| formula | symmetry | case | method | remark | result |
|---|---|---|---|---|---|
| α-cristobalite SiO2(101) surface with 2.4 trimethylsiloxy and 2.4 OH groups per nm² | - | band of the Si-O stretch of O bonded to Hf and Si (mixed with the Hf-O stretch of O bonded to Hf and Si; one mode per cell) at the reacting site after the step O-H* + HfCl4 → O-HfCl3* + HCl, 1.6 nm² cell | rev-vdW-DF2 | such values missed their lab check in r2SCAN+rVV10; one of several forms of this termination; the product may have lower forms | harm. freq. 944 1/cm |
| amorphous InZnO_x (In/Zn = 2/1) | - | O atom (bonded to 2 In and 1 Zn; 3.07 Å from the defect) at interstitial H (charge -1; as a hydroxyl; nearest metals Zn at 2.4 Å, Zn at 2.5 Å, In at 2.7 Å, In at 2.8 Å and In at 3.0 Å) | LAK on r2SCAN geometries | such values missed their lab check; a learned potential made the glass; metals trap two of the electrons, and in HSE06 such forms are almost never as stable as charge +1; includes a lasting rearrangement of the glass; the sign means little, as η is near 1 | oxygen-17 quadrupolar coupling C_Q 2.64 MHz |
| formation of [Zr(C3H4O3)(H2O)6]²⁺ from [Zr(OH)2(H2O)6]²⁺ and C3H6O3 with release of 2 H2O in aqueous solution | - | ligand, in any protonation state: L-lactate | ωB97M-V/C-PCM//B3LYP-D4 with no outer waters | not checked against measurements, and ωB97M-V/SMD's mean absolute error on binding constants is 9.3 log units | log10(Keq) at T = 25 °C 3.8 |
| the gas-phase ligand exchange Ir(acac)(CO)2 + TiCl4 → IrCl(CO)2 + Ti(acac)Cl3 | - | acac: acetylacetonate | PBE0-D3(BJ)//ωB97X-D3(BJ) | not checked against measurements | ΔH of reaction at 298 K 54.7 kJ mol⁻¹ |
| IrSi | Pnma | dissolved Ga, rich limits set by the pure elements or spontaneous vacancies, ignoring other compounds | optB86b-vdW on r2SCAN geometries | not checked against measurements | activation energy for interstitial diffusion at equilibrium under Ir-rich conditions, referenced to the most stable site 2.92 eV; activation energy for interstitial diffusion at equilibrium under Si-rich conditions, referenced to the most stable site 2.71 eV |
| amorphous In-Ga-Zn oxide (In:Ga:Zn = 3:2:1) | - | O atom (bonded to 1 In and 2 Ga; 2.54 Å from the defect) at an O vacancy (charge 0; the missing O was bonded to 1 In, 1 Ga and 1 Zn; nearest metals Zn at 2.1 Å, In at 2.3 Å, Ga at 2.5 Å, Ga at 2.6 Å and Zn at 3.2 Å) | r²SCAN | such values missed their lab check; a learned potential made the glass | oxygen-17 quadrupolar coupling C_Q 3.49 MHz; η (EFG) 0.53 |
| clean GaN(10-10) | - | ordered monolayer of the thiol C12H10S (R-SH → RS* + H*, R = biphenyl-4-yl, H* on a surface anion) | optB88-vdW on rev-vdW-DF2 geometries | not checked against measurements; a small difference, which magnifies errors | ΔE per added molecule (2.43 → 3.04 molecules/nm², ΔE < 0 favorable) -3.6 eV; ΔE per added molecule (3.04 → 4.06 molecules/nm², ΔE < 0 favorable) -3.6 eV |
| hydroxylated monoclinic ZrO2(-111), with 4.5 bridging OH per nm² | - | N atom (bonded to 2 C, and to Zr of the surface) of intact adsorbed imidazole, coverage 0.75 per nm² | r2SCAN+rVV10 | - | minimum bond distance r_min(N–C) 1.32 Å; maximum N–C bond length 1.38 Å; nitrogen–zirconium bond distance to the surface 2.40 Å; vertical position with respect to the top non-H surface atom prior to adsorption 0.8 Å |
| hydroxylated monoclinic HfO2(001) surface (7.6 bridging OH/nm²) | - | C atom (in C3H8HfN; bonded to 2 H, N and C) of the adsorbed product of the step O-H* + (O)2Hf(NEtMe)2* → (O)3Hf(NEtMe)* + HNEtMe (earlier: Hf(NEtMe)4 binds at O-H and loses NEtMe as HNEtMe, then the grafted group loses NEtMe as HNEtMe to another O-H), coverage 0.95 per nm² | PBEsol ΔSCF on r2SCAN+rVV10 geometries | its lab check passed, but had no case like this; the product may have lower forms | C 1s core ionization energy (relative to the vacuum level of the surface with no adsorbate, calibrated using one experimental peak) 290.77 eV |
| amorphous InGaZnO4 (quenching rate = 270 K/ps) with one O atom replaced by Cl | - | at an O site originally bonded to Ga at 1.82 Å, In at 2.14 Å, In at 2.32 Å | HSE | a learned potential made the glass; not checked against measurements; one site in one model; includes a lasting rearrangement of the glass | Fermi level, counted upwards from the conduction band minimum, at which the ion takes two electrons and parts into a neutral O vacancy and a distant ion (charge +1) 0.42 eV |
| O-vacancy defect close to the Al2O3-on-InP(001) interface (InP termination: In) | - | 1.1 Å into the amorphous Al2O3 from interface 1, the upper cation-terminated (001) face of InP against Al2O3, at a site bonded to 2 Al + 1 In, Fermi level at the VBM of InP, against O2 molecules | HISS | one site in one model; a lower structure may be missing; not checked against measurements | E_f (q = +2) 2.19 eV |
| GaAs | - | Ru_i, net spin 1 μB at charge +1 and 2 μB at charge 0 | r²SCAN | - | total mass-weighted distortion ΔQ (+1/0) 2.83 amu^½ Å; maximum displacement of any atom between the q = +1 and q = 0 geometries 0.08 Å |
| splitting of surface-bound SiHI3 into surface-bound SiI3 and one hydrogen adatom on the nickel/silicon-terminated (010) face of NiSi (b the shortest axis, c the longest) | - | - | harmonic transition-state theory on rev-vdW-DF2 | this method missed its lab check on barriers; an adsorbate has partly split; no saddle was found on the path; a reactant or product has no intact minimum | log10 of the backward rate constant in site⁻¹ s⁻¹ at 300 °C and unit coverages 9.7 |
| amorphous HfO2 on amorphous In2O3 | - | In atom (bonded to 4 O at 2.04 to 2.12 Å and 1 F at 2.21 Å; bonded to the added F; 0.7 Å into the amorphous HfO2 from the interface) at an O vacancy with added F (charge +1; 2.3 Å into the amorphous HfO2 from the interface) in a stack | HSE | one small model of the interface | In IAO charge (ground state) 1.21 e |
| SiH2Cl2 adsorbed on hydroxylated α-Al2O3(1-102), with 4.1 terminal OH and 4.1 bridging OH per nm² | - | coverage 0.82 per nm², intact | r2SCAN+rVV10 | at best metastable, as a reacted form is lower in r2SCAN+rVV10 | min. d(Cl–Al), adsorbate Cl to surface Al 2.33 Å; min. d(Si–O), adsorbate Si to surface O 1.69 Å; d_min(H···Cl) for O-H···Cl hydrogen bonds donated by the surface 2.35 Å; largest change in Si–Cl bond distance upon adsorption 0.347 Å; largest change in Si–H bond distance upon adsorption -0.018 Å |
| Ge4SeS3 | P-1 | interstitial C, an ordered alloy | G0W0@r2SCAN + r2SCAN+rVV10 relaxation energies | a lower state may be missing; a charge may not be stable; not converged with the cell's size; not checked against measurements | trap level Et − Ev (2+/+) 0.38 eV; trap level Et − Ev (+/0) 0.50 eV |
| Si0.5Ge0.5(100)-(2×1) with one H per dimer atom plus 19.6 additional O per nm² | - | recoil ejection of SiO from the surface, kick along the outward normal to the group SiO as a whole with ligands that it shared with its neighbours, which has 2 Si-O, 1 Si-Ge and 1 O-Si bonds to the surface and whose Si lies 4.75 Å below the highest atom, 1.22 nm² cell at 0 K, one trajectory after a recoil of 16.37 eV | r2SCAN molecular dynamics | may be off, as the trajectory didn't conserve energy well | maximum atomic displacement in the slab as the SiO clears the surface 1.97 Å |
| (001)-oriented polar orthorhombic Hf0.5Zr0.5O2 (space group Pca2_1) between short-circuited oxygen-terminated IrO2(100) electrodes | - | 8 cation planes thick, ordered alloy, rutile IrO2 strained to fit the film, abrupt single-domain model, polarization counted from cubic fluorite, with 1/2 N added for each outermost cation at its top interface, polarized away from the top interface | TASK on r2SCAN+rVV10 geometries | not checked against measurements; an electrode reconstructed | out-of-plane electric field in the film (negative when opposite to the polarization) -8.3 MV/cm |
| hydrogen-terminated silicon (100)-(2×1) with one hydrogen atom at each end of every dimer | - | band of the antisymmetric N-C stretch of CH3 bonded to N (2 modes per cell) at the reacting site after the step Si-H* + HfCp(NMe2)3 → Si-Hf(C5H5)(NMe2)2* + HNMe2, 1.2 nm² cell | rev-vdW-DF2 | the product may have lower forms | intensity-weighted mean harmonic frequency 1146 1/cm |
| VSi2 | P6222, no. 180 | (10-11) cleavage, C40 structure, a corrugated cut whose sides interlock by 0.03 Å, with Si outermost on both sides | RPBE on rescaled r2SCAN geometries | not checked against measurements; may be of another magnetic state; this cut was chosen for its relaxed work, and a flat one may break fewer bonds | unrelaxed cleavage energy (total for both faces) 4.35 J m-2; maximum traction under rigid separation (estimated at the r2SCAN peak-traction opening) 32.1 GPa |
| amorphous InZnO_x (In/Zn = 5/1) | - | In atom (bonded to 5 O; 2.82 Å from the defect) at interstitial H (charge +1; as a hydroxyl; nearest metals In at 2.6 Å, In at 2.7 Å, In at 2.8 Å, In at 2.9 Å and In at 3.1 Å) | r²SCAN | such values missed their lab check, which had only other elements; a learned potential made the glass | nuclear quadrupole interaction constant C_Q(¹¹⁵In) 237 MHz; η (EFG) 0.58 |
| rutile MgF2 | P42/mnm | interstitial Ag | DD-RSH-CAM | a lower state may be missing; the guest may have taken a host atom's site; this method missed its lab check on levels | PL FWHM (300 K, electron capture, initial charge +2) 0.94 eV |
| aqueous acid attack by H3O⁺ on cluster-modeled SiCN (SiF3-N(CH3)SiH3) with hydrolytic Si-N bond rupture | - | 3 further explicit waters, etchant at 1 mol/L, an alternative to the lowest path found, associative path | ωB97M-V/C-PCM//B3LYP-D4 | this method missed its lab check; rough, as a constrained structure stands in for a saddle; ωB97M-V's Si-N barriers are far below those from measured etch rates | ΔG‡ at 25 °C (maximum rise in G from the reactants or any prior minimum) 75.5 kJ mol⁻¹ |
| fluorite CaF2 | - | Na_Ca–O_F, charge +2, Cs symmetry, atom: the defect's O, with 3 F and 1 Na as neighbours | r²SCAN | the structure may be metastable in r2SCAN; the structure changed as it relaxed | highest local vibrational mode (LVM) frequency with only this atom allowed to move 679 1/cm; single-atom vibrational frequency along the axis of intermediate stiffness with all other atoms frozen 440 1/cm; Einstein wavenumber along the softest principal axis (all other atoms fixed) 352 1/cm |
| amorphous In-Zn oxide (In:Zn = 1:5) | - | Zn atom (bonded to 3 O; 3.90 Å from the defect) at interstitial H (charge +1; as a hydroxyl; nearest metals Zn at 2.2 Å, Zn at 2.4 Å, Zn at 2.4 Å, Zn at 2.7 Å and In at 2.7 Å) | LAK on r2SCAN geometries | such values missed their lab check; a learned potential made the glass; includes a lasting rearrangement of the glass | zinc-67 quadrupolar coupling C_Q 52.6 MHz |
| SiO2/Si0.5Ge0.5(001) strained to Si | - | Si dangling bond (backed by two Si and one Ge, a model of the Pb1 centre) near the interface, 1.0 Å into the Si0.5Ge0.5 from interface 1, total charge 0, reaction: Si-H → H in one of that atom's back bonds | r²SCAN | one path at one site in one model; the end is hardly a minimum; only H's modes are counted, with one too many at the saddle; the same calculation in HSE06 missed its lab check | ΔE_ZPE‡ (forward, H) -0.014 eV; ZPE(TS) − ZPE(initial state), D isotope -0.010 eV; zero-point energy correction to the reverse barrier for hydrogen -0.007 eV; zero-point contribution to the barrier of the back reaction with deuterium -0.005 eV; reaction-energy shift from zero-point motion for ¹H -0.007 eV; ZPE correction to ΔE_rxn with D in place of H -0.005 eV |
| AlN | - | Si_Al–Ti_Al, charge 0, spin 1, about C1 symmetry, nucleus: Ti with 4 N at 2.06 to 2.18 Å, part of the defect and with the most spin | DD-PBE0 on HSE06 geometries | not checked against measurements | CQ(⁴⁷Ti) -11.0 MHz |
| aqueous cleavage of the Si-O bond of Si(OH)3-OC2H5 (a cluster model of deposited SiO2) by water (helped by H3PO4) | - | 3 further explicit waters, etchant at 1 mol/L, associative path | r2SCAN-D4/SMD//B3LYP-D4 | this method missed its lab check; in ωB97M-V/SMD it lies below a neighboring minimum, so is no barrier from that side | ΔG_TS1 referenced to the separate reactants (Si–O bond making and H transfer, T = 25 °C) 50.9 kJ mol⁻¹; G_rel of the 3rd TS (Si-O bond-breaking step, T = 25 °C, zero at isolated reactants) 60.7 kJ mol⁻¹ |
| CH3CH(CH3)OH(ads) → CH3C(CH3)OH(ads) + H(ads) on Rh(111) at a Cl precoverage of 6.0 nm⁻² | - | 1.01 nm² cell | harmonic transition-state theory on optB88-vdW//rev-vdW-DF2 | the same calculation in rev-vdW-DF2 missed its lab check on clean surfaces' barriers; the barrier may be too high, as the path starts above the reactants' lowest state; the barrier may be too low, as DFT didn't follow the whole path; any barrier to entering the layer is left out; may be too fast, as any rise to the separated fragments isn't counted | log₁₀ of the reaction probability per gas-surface collision at 300 °C, without blocking by the layer -3.7 |
| V2AlC | P63/mmc | Cd migration by the vacancy mechanism, on Al's site, paired with a vacancy of Al | optB86b-vdW on r2SCAN geometries | not checked against measurements; activation energies built on it missed their lab check | migration barrier within the (001) plane 0.74 eV; highest transition-state energy among the impurity hops, referenced to the ground-state impurity–vacancy complex 0.61 eV |
| NH2NH(ad) on an Ir(111) slab preloaded with 1.2 C5H4Et groups per nm² | - | 1.61 nm² cell | rev-vdW-DF2 | - | net QTAIM charge on the adsorbate -0.16 e; adsorption-induced work function change -0.51 eV; largest harmonic frequency of the adsorbed species 3354 1/cm |
| Ag | Fm-3m | Zn migration by the vacancy mechanism, path: the lowest for long-range travel, on Ag's site, paired with a vacancy of Ag | r²SCAN | - | migration barrier 0.49 eV |